compound  space group  system  functional  remark  result
orthorhombic ordered Ba0.5Ca0.5TiO3  #38  (010) biaxial strain, ε = +3%  rigid-ion Morse (force field)  doubtful  volume 13 Å³ per atom
orthorhombic lithium gallium tin selenide (LiGaSnSe4)  #40  -  AK13  -  mean electron effective mass 0.33 electron masses
monoclinic intermetallic CoPtCu5  #8  -  LDA  -  calculated band gap 0.0 eV
hexagonal sodium silver copper telluride (Na2AgCuTe2)  #187  -  PBEsol  -  lowest optical phonon at the zone centre (negative if imaginary) -35.82 cm⁻¹